[RPBE] a regular Si-O bond near the interface of amorphous SiO2 on β-Ga2O3(-201), 1.7 Å into the amorphous SiO2 from interface 1, total charge 0, reaction: Si-O + a free H atom → Si• + H-O (remark: one path at one site in one model; the bonds that change differ from those named; an end point may not be fully relaxed; the path dips below its start; the reactants have a lower arrangement; not checked against measurements): energy of the initial state relative to the neutral site alone and a free H atom = 0.61 eV
[LC-ωPBE] an O vacancy near the interface of SiO2 on the polar faces of Al0.25Ga0.75N, 5.9 Å into the amorphous SiO2 from interface 1, the metal face, (0001), of Al0.25Ga0.75N against SiO2, total charge 0, reaction: among the atoms of Si-Si + a free H atom, a step that forms Si-H (remark: one path at one site in one model; the start was held apart, and is no minimum; not checked against measurements): energy of the initial state relative to the neutral site alone and a free H atom = 0.12 eV